DFT results

- gamma-WO3: HSE06 computed largest gap near EF 3.078 eV, computed gap between the highest occupied and lowest unoccupied levels 3.078 eV [measured: band gap = 2.8 eV (n-type)]
- gadolinium titanium oxide (Gd2Ti2O7) in Fd-3m, No. 227, substitutional vanadium on the Ti site, site fraction 1/8: M06-SX (remark: doubtful) computed largest gap near EF 3.672 eV [measured: undoped Gd2Ti2O7 (cubic pyrochlore, Fd-3m): band gap = 3.5 eV]
- ordered GaTe0.25Se0.75 in P63mc, No. 186, Ge_Ga (site 1 of 4), x_Ge = 4.17%: optB88-vdW computed largest gap near EF 0.329 eV, computed gap between the highest occupied and lowest unoccupied levels 0.000 eV
- MgSe in R3m, I substituting for Se (site 3 of 3), 1 in 12: HISS computed largest gap near EF 2.598 eV, computed gap between the highest occupied and lowest unoccupied levels 0.637 eV, M_tot per cell 1 Bohr magnetons, largest local spin magnetic moment μ_spin 0.052 Bohr magnetons [measured: undoped MgSe (zincblende, F-43m): band gap = 4.0 eV]